Computed values

| formula | case | theory | remark | ΔE‡ relative to the adsorbed state [eV] | reverse reaction barrier with the products still adsorbed [eV] | overall energy barrier, desorption included (largest energy rise from any state to any later state) [eV] |
|---|---|---|---|---|---|---|
| F-decorated α-quartz SiO2(0001), 9.7 F per nm² | etch step (*O)SiF3 + Cl(g) → *O• + SiClF3(g) (Cl• breaking the last Si-O back bond, from the Si side; once the site has reacted with 1 HF), simulation cell with a 1.44 nm² cross-section parallel to the surface | HSE06-D3(BJ)//r2SCAN+rVV10 with a ωB97M-V cluster correction | r2SCAN+rVV10 missed its lab check on barriers; semilocal DFT tends to lower or remove radicals' barriers | 1.76 | 0.56 | 1.76 |